Simulation summary

[unimolecular rate theory on CCSD(T)//PBE0-D3(BJ)] gaseous ScCl3, 10 Pa in 100 Pa N2 (remark: the same calculation in ωB97M-V missed its lab check on main-group rates; the vapour is mostly oligomers, which may decompose faster; faster routes may be missing): log10 of the upper-bound overall rate of one-step unimolecular decomposition through the monomer in s⁻¹ at 100 °C = -63.6, log10 of the upper-bound overall rate of one-step unimolecular decomposition through the monomer in s⁻¹ at 200 °C = -46.0, log10 of the upper-bound overall rate of one-step unimolecular decomposition through the monomer in s⁻¹ at 300 °C = -34.7, log10 of the upper-bound overall rate of one-step unimolecular decomposition through the monomer in s⁻¹ at 400 °C = -26.7
[r2SCAN-D4//ωB97X-D3(BJ)] the gas-phase ion-pair formation e⁻ + GaMe(OMe)2 → Ga(OMe)2⁺ + CH3⁻ + e⁻ (remark: not checked against measurements): thermodynamic energy threshold E_thr at 0 K = 10.60 eV
[DFT (PBEsol)] Al-doped zinc-blende Ga0.75Sc0.25N (33.3% of cations replaced), stress-free, Ga20Al16Sc12N48 SQS supercell, one configuration: unit-cell parameter a = 4.544 angstrom
[RPBE] Cu3 cluster on Cu(100), minimum-energy configuration found, non-reacted with the surface (remark: the same calculation in r2SCAN+rVV10 missed its lab check): energy per atom to break the cluster up completely into isolated adatoms on the surface = 0.22 eV, energy cost of splitting off one atom as an isolated adatom = 0.35 eV, energy per atom relative to the bulk metal = 0.33 eV, per-atom atomization energy of the supported cluster, to free atoms and the bare surface = 2.71 eV
[B3LYP-D4/C-PCM] the second transition state in the aqueous cleavage of the P-O bond of PO(OH)2-OSi(OH)3 (a cluster model of phosphosilicate glass) by HF with H3O⁺, 3 further explicit waters, etchant at 1 mol/L, its parts already together, associative path; at this point: H transfer: P–O distance to the leaving group = 1.655 angstrom, imaginary frequency (absolute value) = 483 cm^-1
[PBE0-D3(BJ)//ωB97X-D3(BJ)] the reactant complex of the gas-phase ligand exchange Ga(CH3)3 + Zn(C2H5)2 → Ga(C2H5)(CH3)2 + Zn(C2H5)(CH3), singlet (remark: not checked against measurements): H_rel (298 K, separated reactants as zero) = -27.0 kJ/mol
[scalar-relativistic MP2] isolated Br⁰–Ru⁰ atom pair, spin-polarized (unrestricted), lowest state found (remark: unlike r2SCAN's): excess of α over β electrons at an interatomic distance of 1.5 Å = 1
[HSE06 on r2SCAN geometries] W-doped β-Ga2O3 (C2/m, 4.17% of Ga sites substituted, 1.6×10²¹ cm⁻³), periodic supercell, dopant charge state q = 0, site next to 6 O, undoped r2SCAN cell parameters, site point group m, SOC not included (remark: not checked against measurements; one dopant per cell can't show mixed charge states): ratio of free-carrier concentration in the host bands to dopant concentration = 0.00
[HSE06 hybrid DFT] h-BN (space group P6_3/mmc, hexagonal), substitutional carbon on the boron site, at the measured lattice, charge 0, spin 1/2, about C3v symmetry, nucleus: B with 3 N at 1.44 Å, 4.34 Å from the atom with the most spin, mean of 3 alike (remark: in a test radical the isotropic part was over 25% off the all-electron value): boron-11 hyperfine tensor eigenvalue closest to zero = 0.17 MHz, intermediate-magnitude principal value of the ¹¹B hyperfine tensor = 0.56 MHz, largest-magnitude principal value of the ¹¹B hyperfine tensor = -0.80 MHz, core contribution to A_iso(¹¹B) = -0.62 MHz
[ωB97M-V//ωB97X-D3(BJ)] gaseous Ir(CO)(NO), name: carbonyl(nitrosyl)iridium (remark: not checked against measurements; the double hybrid and the other functionals disagree): IE_v = 8.73 eV
[CCSD(T)//ωB97X-D3(BJ)] gas-phase dissociative ionization e⁻ + SnCl2(NCMe) → SnCl(NCMe) + Cl⁺ + 2 e⁻, NCMe: acetonitrile (remark: not checked against measurements): thermodynamic energy threshold E_thr at 0 K = 16.95 eV
[B2GP-PLYP-D3(BJ)//ωB97X-D3(BJ)] gaseous W(CO)2(NO), name: dicarbonyl(nitrosyl)tungsten (remark: not checked against measurements; spin-contaminated): IE_v = 6.96 eV, adiabatic ionization energy (AIE) = 6.65 eV, EA (vertical) = 1.62 eV
[r2SCAN ΔSCF on r2SCAN+rVV10 geometries] clean NiSi(010) (Pnma setting, b the shortest axis), surface Si atom (bonded to 4 Ni and Si, and to S of the adsorbate; 0.1 Å above the adsorbate-free surface's top heavy atom) beside reacted SOCl2 (split into OS (on Ni and Si) and 2 × Cl (on Si)), surface concentration Γ = 0.89 nm⁻² (remark: its lab check passed, but had no case like this; the thin slab distorts; the surface is metastable, as it has a lower form; other products may be lower): Fermi-referenced Si 2p3/2 XPS binding energy calibrated to a single measured peak = 99.44 eV, Si 2p3/2 BE shift from the substrate signal = -0.12 eV, Si 2p3/2 initial-state shift vs. the substrate line = -0.09 eV, Si 2p3/2 final-state shift vs. the substrate line = -0.03 eV
[r2SCAN on r2SCAN+rVV10 geometries] amorphous InGaZnO4 with 6.9 OH per nm², surface Zn atom (bonded to 4 O; 2.6 Å below the adsorbate-free surface's top heavy atom) beside intact adsorbed HfCl4, coverage 0.86 per nm² (remark: one small patch, and a learned potential made the glass; the surface is metastable, as it has a lower form; a bond of the surface opens): Bader charge on Zn in the ground state = 1.30 e, QTAIM charge of Zn in the presence of the core hole, including the hole's charge = 1.89 e
[PBEsol + Boltzmann transport with a constant relaxation time] CoAs2 (space group Pnnm), r2SCAN structure, axes c < a < b (remark: the same calculation in r2SCAN missed its lab check on Hall coefficients for a constant mean free path; a component's sign depends on the scattering that is assumed; so anisotropic that a polycrystal's value can lie far from the mean): ordinary low-field Hall coefficient RH for B ∥ a at 295 K (negative for electrons) = -2.14 ×10⁻¹⁰ m³/C, ordinary low-field Hall coefficient RH for B ∥ b at 295 K (negative for electrons) = -2.09 ×10⁻¹⁰ m³/C, ordinary weak-field Hall coefficient at 295 K with the field along the c axis (negative for electron-like carriers) = -2.98 ×10⁻¹⁰ m³/C, ordinary Hall coefficient R0 in the weak-field limit at 295 K, averaged over directions (negative for electron-like carriers) = -2.40 ×10⁻¹⁰ m³/C
[r2SCAN+rVV10] NH2 on fluorinated bixbyite In2O3(111) (3.4 bridging F/nm²), undissociated, 0.56 molecules/nm²: adsorbate net charge from Bader analysis = 0.03 e, vacuum level shift upon adsorption = -0.37 eV, absolute Hirshfeld spin moment of the adsorbate = 0.87 μ_B
[LAK on r2SCAN geometries] amorphous In-Ga-Zn oxide (In:Ga:Zn = 1:3:2), O atom (bonded to 2 In and 1 Zn; 2.55 Å from the defect) at an O vacancy (charge +2; the missing O was bonded to 1 In, 1 Ga and 1 Zn; nearest metals In at 2.2 Å, Ga at 2.5 Å, Zn at 2.7 Å, Zn at 3.0 Å and Ga at 3.8 Å) (remark: such values missed their lab check; a learned potential made the glass; includes a lasting rearrangement of the glass): ¹⁷O C_Q = 5.67 MHz
[ωB97M-V//PBE0-D3(BJ)] gas-phase reaction SiH3(NEt2) → SiH2 + HNEt2 (remark: not checked against measurements): enthalpy of activation at 298 K (one step) = 272.5 kJ/mol, single-step barrier height in Gibbs free energy at 298 K and 1 bar = 274 kJ/mol, single-step barrier height in Gibbs free energy at 500 K and 1 bar = 274 kJ/mol, single-step barrier height in Gibbs free energy at 700 K and 1 bar = 274 kJ/mol
[PBEsol ΔSCF on r2SCAN geometries] cuprite (Cu2O), oxygen vacancy next to substitutional chlorine on the oxygen site, charge +1, atom: O with 4 Cu at 1.83 to 1.85 Å, 3.6 Å from the defect (remark: such values missed their lab check): O 1s core-electron binding energy shift (ΔCEBE) relative to the pristine lattice = 0.51 eV
[PBEsol on r2SCAN+rVV10 geometries] a free-standing (001) film of 5 cation layers cut from non-polar orthorhombic (Pbcn) ZrO2, indexed on a 5.0 × 5.6 × 5.2 Å cell, bare (remark: not checked against measurements; the Pbcn crystal isn't quite a minimum): surface energy σ (mean of both faces) = 1.56 J/m^2, energy with respect to the bulk monoclinic (P21/c) phase = 709.3 meV per cation, absolute electrostatic potential energy difference between the vacuum regions on either side of the slab = 1.06 eV
[optB88-vdW//rev-vdW-DF2] CH3OH adsorbed on the Ir (211) facet (remark: the same calculation in rev-vdW-DF2 missed its lab check): adsorption energy (negative values indicate binding) = -0.93 eV, energy of formation from CH4(g), H2O(g) and H2(g) = 0.22 eV
[HSE06 on r2SCAN geometries] non-crystalline In–Ga–Zn oxide with [In]:[Ga]:[Zn] = 1:3:6, O vacancy (charge +1; the missing O was bonded to 2 Ga and 2 Zn; nearest metals Ga at 1.8 Å, Zn at 2.2 Å, Zn at 2.4 Å, Ga at 3.0 Å and Zn at 3.1 Å) (remark: not checked against measurements; a learned potential made the glass; it may ionize in a larger cell; this form is never the stable one in HSE06): second-moment width √M2 of the full In, Ga and H ESR hyperfine envelope = 74.6 mT, root-mean-square width of the entire electron spin resonance spectrum arising from indium, gallium and hydrogen hyperfine interactions (neglecting the nucleus that broadens it most) = 16.2 mT, spin delocalization (participation ratio, fraction of the ~150-atom cell) = 0.037
[PBE0-D3(BJ)/SMD//B3LYP-D4] oxidation of Si(GeH3)F2-H (a cluster analogue of SiGe) at its Si-H bond by ethaneperoxoic acid in aqueous media, 3 additional explicit water molecules, 1 M etchant, stepwise oxidation (remark: this method missed its lab check): Gibbs free energy of activation ΔG‡ at 25 °C for the greatest climb from the reactants or any previously reached minimum = 57.3 kJ/mol, log10 of the pseudo-first-order Eyring rate constant per bond in s⁻¹ at 25 °C and 1 mol/L etchant = 2.8
[rev-vdW-DF2] TaHCp2(NH) adsorbed on N-terminated ε-TaN(10-11): length of the Ta–H bond in the adsorbed state = 1.80 angstrom, length of the Ta–N bond in the adsorbed state = 2.04 angstrom
[r2SCAN meta-GGA] polar Pca2₁ phase of HfO2 with 50 cat.% Zr, stress-free cell, one SQS of composition Hf16Zr16O64, uniform +P to -P reversal, polar ↔ spacer layers (remark: the same calculation in r2SCAN+rVV10 missed its lab check; another path to the same state is lower; real films switch at far lower fields): intrinsic Ec from the steepest slope of the path (forward) = 14.1 MV/cm, Ec,int from the path's maximum slope, backward direction = 14.0 MV/cm
[LAK on r2SCAN geometries] amorphous In-Zn mixed oxide with a molar In-to-Zn ratio of 1:2, O atom (neighbours In at 2.07 Å (which has 5 O), In at 2.16 Å (6 O), In at 2.19 Å (5 O), In at 2.24 Å (5 O); 2.63 Å from the defect) at interstitial H (charge -1; as H on metal; nearest metals In at 1.9 Å, In at 1.9 Å, In at 3.1 Å, Zn at 3.1 Å and Zn at 3.2 Å) (remark: such values missed their lab check; a learned potential made the glass; usually not the lowest form at this charge; the sign means little, as η is near 1): ¹⁷O C_Q = 2.43 MHz, EFG asymmetry parameter η = 0.94
[DFT (PBEsol)] wurtzite-structure AlN containing 4.17 at.% lithium and 8.33 at.% hafnium relative to total cations, zero stress, one Al42Hf4Li2N48 special quasirandom structure (SQS), single-domain (remark: not checked against measurements): piezoelectric tensor component e33 = 1.91 C/m², piezoelectric tensor component e31 = -0.67 C/m², piezoelectric tensor component e15 = -0.33 C/m², piezoelectric stress constant e31,f of a clamped thin film = -1.44 C/m²
[r2SCAN meta-GGA] amorphous Ga-Zn mixed oxide with a molar Ga-to-Zn ratio of 1:5, O atom (bonded to 4 Zn; 3.31 Å from the defect) at an O vacancy holding two H (charge +2; as one H on metal and a hydroxyl; the missing O was bonded to 4 Zn; nearest metals Zn at 2.1 Å, Zn at 2.2 Å, Zn at 2.3 Å, Zn at 2.8 Å and Zn at 3.7 Å) (remark: not checked against measurements; a learned potential made the glass; without the cell's charged background, about 0.2 eV higher per unit of positive charge; with the core hole its sign may differ): O 1s binding energy shift in the initial-state approximation, relative to the O mean in the pristine film = 0.32 eV, initial-state contribution to the O 1s binding energy shift, referenced to the same atom with no defect present = 0.22 eV
[HSE06 on r2SCAN+rVV10 geometries] a free-standing (001) film of 7 cation layers cut from rutile (P42/mnm) SnO2, bare (remark: not checked against measurements): surface energy σ (mean of both faces) = 2.06 J/m^2, energy difference ΔE relative to the bulk tetragonal rutile (P42/mnm) phase = 829.2 meV per cation, absolute electrostatic potential energy difference between the vacuum regions on either side of the slab = 0.01 eV
[r2SCAN+rVV10 on rescaled r2SCAN geometries] Ru (space group P6_3/mmc, hexagonal), one oxygen atom captured by a single vacancy, O coordination: 3 Ru, incl. E_f(vacancy), O source: O2 gas (remark: not checked against measurements): dissolution energy neglecting zero-point vibrations = 1.42 eV, solution energy including r2SCAN zero-point energy = 1.46 eV
[PBE0-D3(BJ)//ωB97X-D3(BJ)] YCl2 + Cl⁻ channel of DEA to gaseous YCl3 (remark: not checked against measurements): thermodynamic energy threshold E_thr at 0 K = 1.72 eV
[harmonic transition-state theory on r2SCAN+rVV10//rev-vdW-DF2] bond-breaking step that turns adsorbed RhH(CO)2 into adsorbed Rh(CO)2 plus hydrogen adatom on Al/Rh-terminated RhAl(110) (remark: the same calculation in rev-vdW-DF2 missed its lab check on barriers): base-10 logarithm of the forward reaction rate constant in s⁻¹ at 200 °C = 11.8, base-10 logarithm of the forward reaction rate constant in s⁻¹ at 300 °C = 12.1, base-10 logarithm of the forward reaction rate constant in s⁻¹ at 400 °C = 12.3, log10 of the reverse rate coefficient in s⁻¹ per surface site at 300 °C, for unit coverages of the reacting species = 7.9